Calculated properties

mBEEF gives ordered GeSe₀.₅S₀.₅ (space group Cm) an orientationally averaged effective hole mass (harmonic average) of 0.784 m₀. mTASK predicts that Be₃Hg₂Se₃Te₂ (space group Cm) has an orientationally averaged effective hole mass (harmonic average) of 0.496 m₀. LAK predicts that CsRbKIrBr₆ (space group F4̄3m) has an orientationally averaged effective hole mass (harmonic average) of 2.638 m₀. DFT-r2SCAN predicts that Sr6SnSiNF (space group F-43m) (remark: doubtful: the gap is so narrow that the bands may be inverted) has an orientationally averaged effective hole mass (harmonic average) of 0.068 m₀. BLYP gives Sc₅GaN₆ (space group P2/m) an orientationally averaged effective hole mass (harmonic average) of 0.397 m₀. DFT-PBEsol gives CsNaIn2O2 (space group Cm) an orientationally averaged effective hole mass (harmonic average) of 2.785 m₀, a G_VRH of 11.69 GPa, a Young's modulus (Voigt–Reuss–Hill average) of 29.62 GPa, a ν (Hill average) of 0.267 and a polycrystalline P-wave velocity of 2.783 km s⁻¹. SOGGA gives Ba2ScAsO6 (space group Fm-3m) (remark: doubtful) an orientationally averaged effective hole mass (harmonic average) of 1.219 m₀. DFT-PBEsol gives GaBP₂ (space group Cm) an orientationally averaged effective hole mass (harmonic average) of 0.336 m₀, a G_VRH of 82.18 GPa, a Young's modulus (Voigt–Reuss–Hill average) of 199.1 GPa, a largest normal-mode wavenumber at the simulation cell's Brillouin-zone center of 710.8 cm⁻¹, a formation energy referenced to the P63mc phases of BP and GaP of 218.7 meV/atom and a ν (Hill average) of 0.211. LMBJ gives B₂CSe (space group I4̄2d) an orientationally averaged effective hole mass (harmonic average) of 0.387 m₀. DFT-PBEsol predicts that CaTaNO₂ (space group P4mm) (remark: doubtful) has an orientationally averaged effective hole mass (harmonic average) of 0.567 m₀. optB88-vdW gives K4CdAs2 (space group R-3m) (at 6 GPa) (remark: doubtful) an orientationally averaged effective hole mass (harmonic average) of 2.050 m₀. DFT-HSE06 predicts that BeCd₃Se₂Te₂ (space group Fmm2) has an orientationally averaged effective hole mass (harmonic average) of 0.302 m₀. HLE16 predicts that Ca₄BiS₂I (space group I4/mmm) has an orientationally averaged effective hole mass (harmonic average) of 0.509 m₀. DFT (LDA) gives Na2RuZnC6N6 (space group Fm-3m) an orientationally averaged effective hole mass (harmonic average) of 1.971 m₀. DFT (LDA) gives Ga4S4TeSe (space group Imm2) an orientationally averaged effective hole mass (harmonic average) of 1.840 m₀. mBEEF gives Rb₂Cs₂ThO₄ (space group C2/m) (remark: doubtful) an orientationally averaged effective hole mass (harmonic average) of 2.411 m₀. DFT-r2SCAN predicts that RbScO2 (space group I-42d) has an orientationally averaged effective hole mass (harmonic average) of 2.025 m₀. DFT-r2SCAN gives ordered Mg₀.₅Cd₀.₂₅Zn₀.₂₅S (space group I4̄2m) an orientationally averaged effective hole mass (harmonic average) of 0.546 m₀. DFT-r2SCAN predicts that ordered Sr₀.₇₅Ca₀.₂₅S (space group Pm3̄m) has an orientationally averaged effective hole mass (harmonic average) of 0.553 m₀ and a largest normal-mode wavenumber at the simulation cell's Brillouin-zone center of 235.7 cm⁻¹. rMGGAC gives Ga2Al3N5 (space group Imm2) (remark: doubtful: the run may have ended in a false, metastable or unconverged electronic or spin state) an orientationally averaged effective hole mass (harmonic average) of 0.917 m₀. GAM predicts that LuBr₂Cl (space group P1) has an orientationally averaged effective hole mass (harmonic average) of 1.188 m₀. rMS-RPBEl predicts that Lu₃O₄Br (space group P4/mmm) has an orientationally averaged effective hole mass (harmonic average) of 1.179 m₀. DFT-r2SCAN gives Ga₂Al₄P₃As₃ (space group P3m1) an orientationally averaged effective hole mass (harmonic average) of 0.341 m₀. DFT-PBEsol predicts that K2CdSnS4 (space group C2) has an orientationally averaged effective hole mass (harmonic average) of 0.867 m₀, a G_VRH of 9.85 GPa, a Young's modulus (Voigt–Reuss–Hill average) of 25.86 GPa, a ν (Hill average) of 0.313 and a polycrystalline P-wave velocity of 3.339 km s⁻¹.